Simulation summary

We ran r2SCAN on SrCu₂P₄ (I4/mmm) and found that its density of states at the Fermi energy is 0.25 per eV per atom.
We ran r2SCAN on Mg₂Pd₆B (P4/mmm) and found that its real part of the relative permittivity at 633 nm is -9.3 and its imaginary part of the dielectric function at 633 nm is 22.
We ran r2SCAN on MoBe₂₂ (Fd3̄m) and found that its PDOS(E_F) of molybdenum 4d orbitals per eV per atom of Mo is 0.63.
We ran HSE06 on CsNaPtSb₂ (Cmcm) and found that its calculated energy band gap is 1.00 eV.